[PBE0-D3(BJ)//ωB97X-D3(BJ)] gas-phase reaction e + BH2(NCO) → NCO⁺ + BH2 + 2e (remark: not checked against measurements): thermodynamic energy threshold E_thr at 0 K = 17.60 eV
[ωB97M-V//ωB97X-D3(BJ)] ReF5⁻ + O dissociation channel of electron attachment to an isolated ReOF5 molecule (remark: not checked against measurements; far from the other functionals): thermodynamic energy threshold E_thr at 0 K = 1.21 eV
[ωB97M-V//ωB97X-D3(BJ)] gas-phase dissociative electron attachment e⁻ + GaH(OtBu) → Ga(OtBu) + H⁻ (remark: not checked against measurements): thermodynamic energy threshold E_thr at 0 K = 0.24 eV
[PBE0-D3(BJ)//ωB97X-D3(BJ)] gas-phase dissociative ionization e⁻ + Si(OH)(OtBu)3 → Si(OH)(OtBu)2⁺ + OtBu + 2 e⁻ (remark: not checked against measurements): thermodynamic energy threshold E_thr at 0 K = 10.93 eV
[r2SCAN-D4//ωB97X-D3(BJ)] gas-phase dissociative ionization e⁻ + BMeBr → BMe + Br⁺ + 2 e⁻ (remark: not checked against measurements): thermodynamic energy threshold E_thr at 0 K = 15.58 eV
[r2SCAN-D4//ωB97X-D3(BJ)] electron-impact dissociative attachment of HfCl3(OH) gas forming HfCl2(OH) and Cl⁻ (remark: not checked against measurements): thermodynamic energy threshold E_thr at 0 K = 1.70 eV
[ωB97M-V//ωB97X-D3(BJ)] the gas-phase dissociative ionization e⁻ + MoCl4(NMe2) → MoCl3(NMe2)⁺ + Cl + 2 e⁻ (remark: not checked against measurements): thermodynamic energy threshold E_thr at 0 K = 9.81 eV
[ωB97M-V//ωB97X-D3(BJ)] the gas-phase dissociative electron attachment e⁻ + SnCl3(O2CH) → SnCl2(O2CH) + Cl⁻ (remark: not checked against measurements): thermodynamic energy threshold E_thr at 0 K = -0.08 eV
[B2GP-PLYP-D3(BJ)//ωB97X-D3(BJ)] the gas-phase ion-pair formation e⁻ + ZnEt(tBu) → ZnEt⁻ + tBu⁺ + e⁻ (remark: not checked against measurements): thermodynamic energy threshold E_thr at 0 K = 8.45 eV
[PBE0-D3(BJ)//ωB97X-D3(BJ)] dissociative ionization of gas-phase PF3 by electron impact to give PF2⁺ + F + 2e⁻ (remark: not checked against measurements): thermodynamic energy threshold E_thr at 0 K = 14.45 eV
[ωB97M-V//ωB97X-D3(BJ)] electron-impact dissociative attachment of SnClBr2 gas forming SnClBr and Br⁻ (remark: not checked against measurements): thermodynamic energy threshold E_thr at 0 K = -1.91 eV
[B2GP-PLYP-D3(BJ)//ωB97X-D3(BJ)] gas-phase dissociative electron attachment e⁻ + Hacac → CH3C(CH)OH⁻ + CH3CO, parent molecule: acetylacetone (enol) (remark: not checked against measurements): thermodynamic energy threshold E_thr at 0 K = 3.56 eV
[CCSD(T)//ωB97X-D3(BJ)] dissociative ionization of gas-phase SiHCl2I by electron impact to give SiHClI⁺ + Cl + 2e⁻ (remark: not checked against measurements): thermodynamic energy threshold E_thr at 0 K = 12.12 eV
[B2GP-PLYP-D3(BJ)//ωB97X-D3(BJ)] gas-phase dissociative ionization e⁻ + Mo(EtCp)(CO)(NO) → Mo(EtCp)(NO) + CO⁺ + 2 e⁻ (remark: not checked against measurements; the double hybrid and the other functionals disagree; a ground state's spin is unsure; spin-contaminated): thermodynamic energy threshold E_thr at 0 K = 17.21 eV
[ωB97M-V//ωB97X-D3(BJ)] electron-impact ion-pair formation from gas-phase Ge(OH) giving Ge⁺ + OH⁻ (remark: not checked against measurements): thermodynamic energy threshold E_thr at 0 K = 10.16 eV
[r2SCAN-D4//ωB97X-D3(BJ)] gas-phase dissociative ionization e⁻ + MoCp(CO)3 → MoCp(CO)2 + CO⁺ + 2 e⁻ (remark: not checked against measurements): thermodynamic energy threshold E_thr at 0 K = 16.12 eV